Calculated properties

r2SCAN gives wurtzite-derived Mg₂N₃P (110) (terminated by N over MgPN) a surface energy of 1.87 J/m².
r2SCAN gives Ba₂GaInO₅ (130) (space group No. 74) (terminated by half a layer of Ga over O) a surface energy of 1.39 J/m².
r2SCAN gives zeta phase FeZn₁₃ (001) (terminated by half a layer of Zn over Zn and 2 Zn) a surface energy of 1.13 J/m².
r2SCAN predicts that the (101) surface of SrPd2Ge2 (space group I4/mmm) (ending in half a plane of Sr over Pd) has a surface energy of 0.99 J/m².
r2SCAN predicts that the (10-1) surface of Lu6Ge4O17 (space group P2/c) (ending in O over Ge and Lu) has a surface energy of 1.31 J/m².
r2SCAN predicts that the (110) surface of Ta2MoO6 (space group C2/m) (ending in O over O and Ta) has a surface energy of 1.11 J/m².
r2SCAN predicts that Mg₂N₃Ta (20-1) (space group No. 15) (terminated by Mg2N3Ta over Mg2N3Ta) has a surface energy of 1.08 J/m².
r²SCAN+rVV10 predicts that Ge₃SnTe₄ (001) (space group No. 47) (terminated by half a layer of GeTe over GeTe and SnTe) has a surface energy of 0.43 J/m².
r2SCAN predicts that cubic sodium tetraselenophosphate (100) (space group No. 217) (terminated by 2 Se over Na₃P) has a surface energy of 0.29 J/m².
r²SCAN+rVV10 predicts that BK₃P₂ (110) (space group No. 15) (terminated by P over K) has a surface energy of 0.44 J/m².
r2SCAN predicts that the (10-14) surface of LaAu3F12 (space group R-3c) (ending in F (out of AuF2) over F, AuF (out of AuF2) and F) has a surface energy of 0.24 J/m².
r²SCAN+rVV10 predicts that a (10-11) slab of AgSbTe₂ (silver antimony telluride) (space group No. 166) (terminated by half a layer of Sb over Te) has a surface energy of 0.49 J/m².
r2SCAN predicts that 3R-copper(I) aluminate (01-12) (terminated by O over CuAl) has a surface energy of 1.09 J/m².
r2SCAN predicts that AgBiF₄ (100) (space group No. 123) (terminated by half a layer of AgF₂ over BiF₂) has a surface energy of 0.41 J/m².
r²SCAN+rVV10 predicts that tetragonal AuCsI₃ perovskite (101) (space group No. 139) (terminated by half a layer of Au over I) has a surface energy of 0.26 J/m².
r2SCAN gives BaO₁₂Sr₃Ti₄ (101) (space group No. 123) (terminated by half a layer of BaO over TiO₂) a surface energy of 1.23 J/m².